CdHg2STe2 (Imm2), Sb(Hg) defect (next to 4 Te), 1 out of 10 by r2SCAN -> lattice constant a 4.495 Å, lattice constant b 4.556 Å, lattice constant c 19.14 Å, mean distance from the doped site to its 4 nearest neighbours 2.981 Å, change in volume per atom 2.193 %
ScFe4Al8 (I4/mmm), Ni substituting for Fe, 1 in 8 by PBEsol -> lattice constant a 8.509 Å, lattice constant c 4.955 Å, mean distance from the doped site to its 10 nearest neighbours 2.524 Å, change in volume per atom -0.162 %
HfAuAl (P-6m2) by r2SCAN -> lattice constant a 4.424 Å, lattice constant c 3.165 Å
zinc blende indium antimonide, Au(In) defect, 1 out of 16 by r2SCAN -> lattice constant a 6.530 Å, mean distance from the doped site to its 4 nearest neighbours 2.680 Å, change in volume per atom -1.202 %
Hf3Co2Cu3 (P31m), Ir(Co) defect, 1 out of 6 by r2SCAN -> lattice constant a 6.678 Å, lattice constant c 3.212 Å, mean distance from the doped site to its 9 nearest neighbours 2.677 Å, change in volume per atom 1.996 %
La3CoBi (I4/mcm), Sn(Bi) defect, 1 out of 6 by r2SCAN -> lattice constant a 7.579 Å, lattice constant c 10.52 Å, mean distance from the doped site to its 12 nearest neighbours 3.741 Å, change in volume per atom -0.258 %
CdHg3S2Te2 (R3m) by r2SCAN -> lattice constant a 4.417 Å, lattice constant c 43.37 Å, density 7.026 g/cm³, mean distance to the nearest neighbour 2.656 Å, shortest distance between two atoms 2.544 Å
Ca2Ni12P7 (P-6) by r2SCAN -> lattice constant a 9.007 Å, lattice constant c 3.652 Å
MnIn2GeO6 (R3), Ga(Mn) defect, 1 out of 4 by r2SCAN -> lattice constant a 5.315 Å, lattice constant c 14.04 Å, mean distance from the doped site to its 3 nearest neighbours 1.921 Å, change in volume per atom -0.113 %
ZrCuGa (P-6m2) by r2SCAN -> lattice constant a 4.164 Å, lattice constant c 6.596 Å
ScRhCu4 (F-43m) by r2SCAN -> lattice constant a 6.816 Å
Mg3Cd3Se4Te2 (P3m1), P(Se) defect (site 1 of 4), 1 out of 16 by r2SCAN -> lattice constant a 4.360 Å, lattice constant c 21.57 Å, mean distance from the doped site to its 4 nearest neighbours 2.491 Å, change in volume per atom -0.544 %